crystal  space group  system  method  remark  result
Al on N's site in a stack of amorphous SiO2 between TiN(001) electrodes with 1.7 more O per nm²  -  2.0 Å from the electrode's outer plane at interface 1, at a site bonded to 5 Ti, 8.6×10¹³ per cm²  LAK  one site in one model; the defect moves or rebonds away from this site  Bader partial charge of Al 0.82 e
EI fragmentation YBr2(NH2) + e⁻ → [NH2]⁺ + YBr2 + 2e⁻ (gas phase)  -  -  B2GP-PLYP-D3(BJ)//ωB97X-D3(BJ)  not checked against measurements  0 K thermochemical threshold energy 15.33 eV
gaseous Ti(N(CH3)2)3Cp  -  10 Pa in 100 Pa of N2  unimolecular rate theory on ωB97M(2)//PBE0-D3(BJ)  the same calculation in ωB97M-V missed its lab check on main-group rates  base-10 logarithm of the total one-step unimolecular dissociation rate in s⁻¹ at 100 °C -4.8; base-10 logarithm of the total one-step unimolecular dissociation rate in s⁻¹ at 200 °C -1.1; base-10 logarithm of the total one-step unimolecular dissociation rate in s⁻¹ at 300 °C 1.2; base-10 logarithm of the total one-step unimolecular dissociation rate in s⁻¹ at 400 °C 2.9; T_dec (total one-step unimolecular decomposition rate = 0.01 s⁻¹) 170 °C
a-InGaZnO (In:Ga:Zn = 2:1:3)  -  In atom (bonded to 6 O; 3.78 Å from the defect) at interstitial H (charge -1; as a hydroxyl; nearest metals In at 2.5 Å, Zn at 2.7 Å, In at 2.8 Å, In at 2.8 Å and In at 3.1 Å)  HSE06 on r²SCAN geometries  such values missed their lab check, which had only other elements; a learned potential made the glass; it may ionize in a larger cell; metals trap two of the electrons, and in HSE06 such forms are almost never as stable as charge +1; includes a lasting rearrangement of the glass  quadrupole coupling constant C_Q of ¹¹⁵In -185 MHz
a-InGaZnO (In:Ga:Zn = 4:2:3)  -  O atom (bonded to 2 In and 1 Ga; 3.63 Å from the defect) at an O vacancy (charge 0; the missing O was bonded to 3 In; nearest metals In at 1.5 Å, In at 2.1 Å, In at 2.5 Å, Zn at 2.8 Å and Zn at 3.3 Å)  r2SCAN  not checked against measurements; a learned potential made the glass; with the core hole its sign may differ  O 1s XPS binding energy shift (initial-state approximation) referenced to the mean of all O sites in the defect-free film -0.14 eV; O 1s binding energy shift without final-state effects, relative to the same atom in the absence of the defect -0.12 eV
unsupported 6-cation-layer HfO2 (101) slab cleaved from the tetragonal P42/nmc phase  -  indexed with a = 3.6 Å, b = 3.6 Å, c = 5.2 Å, no adsorbates, Dy-doped in the first cation layer, 2 Dy on Hf sites and 1 O vacancy per 45 Å² cell  one-shot HSE06 on r²SCAN+rVV10 orbitals and geometries  the same calculation in r2SCAN+rVV10 missed its lab check; the doped film is only metastable; the doped film is only metastable with the dopants in the middle  segregation energy from the film's middle (negative if favorable) -0.631 eV per Dy
TiN  Fm-3m  interstitial Ag  r2SCAN  -  net Bader charge of silver 0.30 e; local magnetic moment on Ag 0.0 μB; Ω_rel 27.4 Å³; minimum Ag-N distance 2.07 Å; minimum Ag-Ti distance 2.29 Å
tetragonal CuAl2  I4/mcm  substitutional Ta on the Al site (Ta_Al)  r2SCAN  not checked against measurements  heat of solution of tantalum (references: bulk Ta and bulk Al) 0.38 eV
clean GaAs(111)B-2×2  -  reaction In(CH3)3(g) → In(CH3)2* + CH3* (dissociative adsorption) at two atoms of one trimer (bare As and bare As), 1.66 nm² cell  HSE06-D3(BJ)//r²SCAN+rVV10  not checked against measurements; other bonds change too  energy change on going from the separated reactants to the product -0.28 eV
2×1-reconstructed (100) face of germanium with each row consisting of identically oriented OH–Ge–Ge–H dimers  -  band of the Ge-O stretch of O bonded to Ge and Hf (mixed with the Hf-O stretch of O bonded to Ge and Hf; the higher in wavenumber of 2 such; one mode per cell) at the reacting site after the step O-H* + Hf(NMe2)4 → O-Hf(NMe2)3* + HNMe2, lateral cell size 1.3 nm²  PBEsol  the product may have lower forms  average length of the stretching bonds 1.775 Å
one Ru atom on free-standing monolayer 1H-MoSe2 with O in place of one Se of the upper face  -  -  RPBE on r²SCAN+rVV10 geometries  not checked against measurements; a trap on the path costs more to leave; from below, a trap on the path costs more to leave; assumes that the spin changes freely  out-of-plane diffusion barrier across the sheet from the top side, from the landing site 0.94 eV; Eb(bottom→top) through the sheet, referenced to the landing site 1.25 eV
reaction MoI4(g) → Mo(s) + 4 I(g)  -  -  rev-vdW-DF2  this method missed its lab check, putting depositions too far uphill  E_elec(products) − E_elec(reactants) 5.45 eV; reaction free energy at 200 °C with each gas at 1 bar 4.10 eV; reaction free energy at 300 °C with each gas at 1 bar 3.81 eV; reaction free energy at 400 °C with each gas at 1 bar 3.53 eV
gas-phase decomposition of the NiPr2⁻ anion to CH3⁻ and neutral CH3CHNCH(CH3)2  -  parent molecule: diisopropylaminyl radical  ωB97M-V//ωB97X-D3(BJ)  not checked against measurements  energy change on dissociation at 0 K 1.47 eV
gaseous Rh(Me-amd)2  -  name: bis(N,N'-dimethylacetamidinato)rhodium  PBE0-D3(BJ)//ωB97X-D3(BJ)  not checked against measurements; a ground state's spin is unsure  adiabatic ionization energy (AIE) 6.20 eV
amorphous SiO2 with a surface Si-CH3 density of 4.1 nm⁻²  -  O atom (in a molecule with no bond to the surface; bonded to C and Si; one of 3 alike) of intact adsorbed (3-aminopropyl)triethoxysilane, adsorbate coverage of 0.69 per nm²  r²SCAN+rVV10  one small patch, and a learned potential made the glass  length of the O–C bond 1.42 Å; length of the O–Si bond 1.63 Å; height z (z = 0 at the top heavy atom of the adsorbate-free surface) 2.0 Å
m-HfO2  -  N interstitial defect (N_i), net magnetization 1 μB (q = 0), 0 μB (q = -1)  HSE06  such values missed their lab check  PL band width W(0 K) for electron capture by the 0 state 0.54 eV
cubic Pt  Fm-3m  (111)[-1-12] shear loading, all other σij = 0  r2SCAN  not checked against measurements; a lower, probably false magnetic state was set aside; sensitive to the electronic smearing; in r2SCAN an instability sets in before the peak  engineering shear strain γm corresponding to the stress maximum 14 %
amorphous InGaZnO4 with a low mass density of 5.24 g cm⁻³  -  O atom (bonded to 1 Ga and 2 Zn at 1.81 to 1.95 Å), quenched, defect-free, sample ID 6  r2SCAN  such values missed their lab check; a learned potential made the glass; the sign means little, as η is near 1  nuclear quadrupole coupling constant C_Q of ¹⁷O 4.08 MHz; asymmetry ηQ of the quadrupole coupling tensor 0.98
I atom elimination from GeBrI upon gas-phase electron capture to leave the GeBr⁻ anion  -  -  PBE0-D3(BJ)//ωB97X-D3(BJ)  not checked against measurements  0 K thermochemical threshold energy 1.39 eV
Cu3Au-type NbIr3  -  r2SCAN-relaxed structure  r²SCAN + Boltzmann transport with a constant mean free path  this method missed its lab check; the bands' parts of the mean Hall coefficient nearly cancel, so unequal scattering could change even its sign  Hall carrier density at 295 K from the absolute value of the average Hall coefficient 8.51 ×10²² cm⁻³; Hall mobility μH at 295 K per nanometer of mean free path 0.580 cm2/V·s
N on Te's site in free-standing monolayer 2H-MoTe2  -  -  HSE06  such sites, shapes and spins missed their lab check  total magnetic moment (spin only) in charge state -1 0.0 μB; nearest-neighbor N–Mo distance in charge state -1 1.98 Å; net Bader charge of N in the -1 charge state -1.24 e
reaction Ru(PhEt)(chd)* + O* → Ru(cyclo[CH2CHCHCHCHCH])(PhEt)* + OH* on Ru(0001)  -  PhEt: ethylbenzene, chd: 1,3-cyclohexadiene  r²SCAN+rVV10//rev-vdW-DF2  this method puts whole depositions too far uphill  ΔE_rxn (species adsorbed separately) -1.69 eV
gas-phase GaCl2(NH3) fragmentation yielding GaCl2 and NH3  -  -  r²SCAN-D4//ωB97X-D3(BJ)  not checked against measurements  bond cleavage energy at 0 K 0.97 eV
*MoOI3 → *MoI3 + *O on t-MoSi2(112) (tetragonal phase, Si-terminated)  -  -  harmonic transition-state theory on optB88-vdW//rev-vdW-DF2  the same calculation in rev-vdW-DF2 missed its lab check on barriers; the saddle has no imaginary mode on a rigid slab; further bonds break past the saddle  log10(kf/s⁻¹) at 200 °C 11.5; log10(kf/s⁻¹) at 300 °C 11.6; log10(kf/s⁻¹) at 400 °C 11.7; log₁₀(k_−1/s⁻¹), reverse step, per site with θ = 1 for each reacting adsorbate, T = 300 °C 4.7
a shorted capacitor of tetragonal (P4mm) BaTiO3 (001) between RuO2-ended SrRuO3(001) electrodes  -  17 cation planes thick, ending in BaO, at -1% biaxial strain, cubic perovskite SrRuO3 strained to fit the film, abrupt single-domain model  PBEsol on r²SCAN+rVV10 geometries  the same calculation in HSE06 missed its lab check; sensitive to spin; a band edge is near the Fermi level in r2SCAN+rVV10, so carriers may spill into the film  electron barrier height for polarization directed away from the interface 0.86 eV; EC − EF at the interface that the polarisation points towards -0.02 eV; p-type Schottky barrier with polarisation pointing away from the interface 0.96 eV; Schottky barrier for holes ΦBp (P toward the contact) 1.85 eV
otherwise H-covered 4H-SiC(000-1) with bilayer steps  -  reaction Cl* + H* → HCl(g) (recombinative desorption) at an atom of a step's edge and the lower terrace's nearest (Si-Cl and C-H), 2.62 nm² cell  transition-state theory on HSE06-D3(BJ)//r²SCAN+rVV10  r2SCAN+rVV10 missed its lab check on barriers; the products lie above the transition state; the saddle may be that of another motion  log10(k/s⁻¹) at 1100 °C -0.2; log10(k/s⁻¹) at 1350 °C 2.2; log10(k/s⁻¹) at 1600 °C 4.0
Si4O5N2 on Si(001)  -  Si atom (bonded to 3 Si at 2.35 to 2.45 Å; 2.4 Å from the defect's centre; 3.3 Å into the Si from the interface) at a Si vacancy (charge -1; spin moment 1 μB; 1.8 Å into the Si from the interface) in a stack  PBEsol ΔSCF on HSE06 geometries  atoms' shifts narrowly missed their lab check; one small model of the interface; the frozen core made Si's shifts 12% too large in test molecules  Si 2p ΔBE (initial-state part, ref. mean BE inside the Si without the defect) -0.40 eV; final-state contribution to the Si 2p core-level shift relative to the mean line inside defect-free Si -0.32 eV
cleavage of hydrogen from surface-bound CH3NH2, with CH3NH and H both staying adsorbed, on RuAl(100) terminated by aluminum  -  -  harmonic transition-state theory on rev-vdW-DF2  this method missed its lab check on barriers  log₁₀(k_−1/s⁻¹), reverse step, per site with θ = 1 for each reacting adsorbate, T = 300 °C 2.7; log10 of the reactive sticking probability at 300 °C -1.5
Ga2O3 in the amorphous phase  -  Ga atom (neighbours O at 1.85, 1.92, 1.96, 2.04, 2.09 and 2.10 Å; nearest metal Ga at 2.82 Å; 3.77 Å from the defect) at an O vacancy (charge +2; the missing O was bonded to 3 Ga; nearest metals Ga at 1.9 Å, Ga at 2.1 Å, Ga at 2.3 Å, Ga at 3.0 Å and Ga at 3.1 Å)  r2SCAN  such values missed their lab check; a learned potential made the glass; includes a lasting rearrangement of the glass  C_Q(⁷¹Ga) -25.5 MHz; asymmetry ηQ of the quadrupole coupling tensor 0.67
(10-10)-cut slab of B4 (wurtzite, P63mc) ZnO with 6 cationic layers and vacuum on both sides  -  2×1 cell, with 1 × (O replaced by 2 F) on each face per 34 Å² cell  r²SCAN+rVV10  not checked against measurements  fraction of the bulk polar displacement present at the slab centre, along the bulk polar direction 100 %; magnitude of the cation off-centring relative to the anions, parallel to the surface, at the centre of the film 0.625 Å; magnitude of the out-of-plane cation–anion polar displacement at the film center 0.000 Å
amorphous In-Ga-Zn oxide (In:Ga:Zn = 2:1:1)  -  Ga atom (bonded to 4 O; 2.53 Å from the defect) at interstitial H (charge -1; as a hydroxyl; nearest metals Ga at 2.5 Å, Ga at 2.6 Å, In at 2.8 Å, Ga at 3.1 Å and Ga at 3.1 Å)  r2SCAN  such values missed their lab check; a learned potential made the glass; it may ionize in a larger cell; metals trap two of the electrons, and in HSE06 such forms are almost never as stable as charge +1; includes a lasting rearrangement of the glass  C_Q(⁷¹Ga) 25.7 MHz; asymmetry ηQ of the quadrupole coupling tensor 0.54
aqueous conversion of [Fe(C2H4O7P2)(H2O)4]²⁻ (octahedral, quintet, ligand bound by 2 phosphoryl O, protonated at alcohol O) to [Fe(C2H5O7P2)(OH)(H2O)2]²⁻ (trigonal bipyramidal, quintet, ligand bound by 2 phosphoryl O, protonated at alcohol O and phosphoryl O)  -  balanced by liquid water; ligand, in any protonation state: 1-hydroxyethane-1,1-diphosphonate  PBE0-D3(BJ)/SMD//B3LYP-D4 with no outer waters  not checked against measurements  ΔG⦵ at 25 °C 3.5 kJ/mol